First-principles data

compound, space group, system, theory, result
SrGeS2, Pm, -, r2SCAN, highest phonon frequency 380 cm-1; highest longitudinal phonon frequency at gamma 379 cm-1; mean phonon frequency 169 cm-1; Debye temperature of the mean phonon frequency 325 K; widest phonon gap 59 cm-1; zero point energy 31.5 meV/atom
cubic Bi4Si3O12, #220, mobile holes (h⁺), r2SCAN with spin–orbit coupling, highest power factor over relaxation time (300 K) 8.5 ×10¹⁰ W/(m K² s); highest power factor over relaxation time (600 K) 14 ×10¹⁰ W/(m K² s); highest power factor over relaxation time (900 K) 16 ×10¹⁰ W/(m K² s)
tetragonal AgZn2GaS4, #121, mobile holes (h⁺), HSE06 with spin–orbit coupling, Seebeck coefficient at 900 K (doping 1e+18 per cm³) 780 μV/K; Seebeck coefficient at 900 K (doping 1e+19 per cm³) 582 μV/K; Seebeck coefficient at 900 K (doping 1e+20 per cm³) 385 μV/K; Seebeck coefficient at 900 K (doping 1e+21 per cm³) 196 μV/K
tetragonal Sr3Fe2O5Br2, #139, -, r2SCAN+U+rVV10, magnetic moment 0.0 μB per atom
rhombohedral Ca3MoO6, #148, n-type conduction, r2SCAN with spin–orbit coupling, Seebeck coefficient at 300 K (doping 1e+18 per cm³) -685 μV/K; Seebeck coefficient at 300 K (doping 1e+19 per cm³) -486 μV/K; Seebeck coefficient at 300 K (doping 1e+20 per cm³) -290 μV/K; Seebeck coefficient at 300 K (doping 1e+21 per cm³) -108 μV/K
Ba5Cd2Sb4O2, C2/m, -, HSE06 with spin–orbit coupling, "undoped conductivity over relaxation time (best conducting, 300 K) 0.0037 ×10¹⁸ per Ω m s; undoped conductivity over relaxation time (best conducting, 600 K) 0.40 ×10¹⁸ per Ω m s; undoped conductivity over relaxation time (best conducting, 900 K) 2.3 ×10¹⁸ per Ω m s; undoped conductivity over relaxation time (second, 300 K) 0.00049 ×10¹⁸ per Ω m s; undoped conductivity over relaxation time (second, 600 K) 0.049 ×10¹⁸ per Ω m s; undoped conductivity over relaxation time (second, 900 K) 0.32 ×10¹⁸ per Ω m s"
rhombohedral NaErS2, #166, -, r2SCAN, Frohlich mass (hole) 0.84 m_e; Frohlich mass (electron) 0.59 m_e
cubic Zn4P6ON12, #217, -, r2SCAN, vibrational free energy (50 K) 104 meV/atom; vibrational free energy (100 K) 103 meV/atom; vibrational free energy (200 K) 97 meV/atom; vibrational free energy (298 K) 87 meV/atom; vibrational free energy (600 K) 26 meV/atom; vibrational free energy (1000 K) -105 meV/atom